{"compound": "hafnium oxide HfO₂", "space_group": "Pca2₁", "system": "strontium dopant on a hafnium site (Sr_Hf), total magnetic moment 1 μB for q = +1 and 0 μB for q = 0", "method": "HSE06 + one-dimensional multiphonon theory", "remark": "the same atoms are lower as another defect; from an extrapolated curve; near or past the s-wave limit, so it only shows fast capture; such values missed their lab check badly, and real capture can be far faster", "direct nonradiative multiphonon hole capture cross section at T = 300 K, initial charge state 0 [cm²]": 5.7e-15, "direct nonradiative multiphonon hole capture cross section at T = 150 K, initial charge state 0 [cm²]": 5.7e-15, "direct nonradiative multiphonon hole capture cross section at T = 450 K, initial charge state 0 [cm²]": 5.7e-15, "hole trapping coefficient at 300 K via direct multiphonon emission, trap charge state 0 prior to capture [cm³/s]": 3.6e-08, "activation energy of the hole capture cross section near 300 K for charge state 0 [eV]": 0.00}
{"compound": "F/a-SiO₂ at 4.1 F atoms nm⁻²", "system": "surface O atom (bonded to 2 Si, and to Mo of the adsorbate; 2.0 Å below the adsorbate-free surface's top heavy atom) beside reacted Mo(NMe2)4 (inserted into a surface Si-O bond), areal coverage of 0.69 per square nanometer", "method": "PBEsol ΔSCF on r²SCAN+rVV10 geometries", "remark": "its lab check passed, but had no case like this; one small patch, and a learned potential made the glass; the surface is metastable, as it has a lower form; other products may be lower", "O 1s binding energy (referenced to the vacuum level of the adsorbate-free surface, calibrated to one measured line) [eV]": 538.52, "O 1s binding energy shift relative to the substrate peak [eV]": -0.26}
{"compound": "P substituting for Ti at the (101) twin boundary in C54 TiSi2", "system": "1.24 solute atoms per nm², with a the shortest axis and c the longest", "method": "DFT-r2SCAN", "remark": "not checked against measurements", "E_seg at the most stable site vs. the same site type in bulk TiSi₂ (negative if bound) [eV]": -0.56}
{"compound": "reaction Rh(CH2CHCHCH2)(Cp)* + H* → Rh(CH2CHCHCH2)* + CpH* on Rh(111) precovered with 12.7 H per nm²", "system": "surface cell area 1.57 nm²", "method": "RPBE//rev-vdW-DF2", "remark": "an adsorbate's ring lies on the surface, and has nearly left its metal; an adsorbed state may be short-lived; the barrier may be too low, as DFT didn't follow the whole path", "activation energy relative to the separately adsorbed reactants [eV]": 0.69}
{"compound": "initially bare Si(100), with buckled dimers (p(2×2)), then modified (added HCl: 6.8 per nm²)", "system": "recoil ejection of H from the surface, kick along the outward normal to the H atom, which has 1 H-Si bond to the surface and lies 1.87 Å below the highest atom, 1.18 nm² cell at 0 K, one trajectory after a recoil of 3.861 eV", "method": "r²SCAN molecular dynamics", "increase in potential energy at t = 50.95 fs [eV]": 3.47}
{"compound": "c-BAs", "system": "chromium dopant on a boron site (Cr_B), total magnetic moment 3 μB for q = 0 and 4 μB for q = -1", "method": "DFT-HSE06", "generalized coordinate change ΔQ, charge states 0/-1 [amu^½ Å]": 2.50, "largest atomic displacement between the 0 and -1 charge states [Å]": 0.18}
{"compound": "ordered GeSe₀.₂₅S₀.₇₅", "space_group": "P1̄", "system": "tungsten dopant on a germanium site (W_Ge), ordered-alloy cell, site 2i, S coordination number 3, mean interatomic distance to these S atoms 2.44 Å", "method": "r²SCAN+rVV10", "shortest W–S separation, defect charge +1 [Å]": 2.42, "distance of the W atom from the lattice site, charge +1 [Å]": 0.81, "shortest W–S separation, defect charge 0 [Å]": 2.43, "distance of the W atom from the lattice site, charge 0 [Å]": 0.85, "shortest W–S separation, defect charge -1 [Å]": 2.42, "distance of the W atom from the lattice site, charge -1 [Å]": 0.89}
{"compound": "the reaction MoOCl4* → MoCl4* + O* on Mo(321) precovered with 7.2 Cl per nm²", "system": "1.11 nm² cell", "method": "harmonic transition-state theory on r²SCAN+rVV10//rev-vdW-DF2", "remark": "the same calculation in rev-vdW-DF2 missed its lab check on clean surfaces' barriers; an adsorbed state may be short-lived; it may split as it lands; the layer rearranges into a higher form than its reference, and a lower one may exist; further bonds break past the saddle", "lg(k_fwd/s⁻¹) at 200 °C": 12.9, "lg(k_fwd/s⁻¹) at 300 °C": 12.9, "lg(k_fwd/s⁻¹) at 400 °C": 12.9}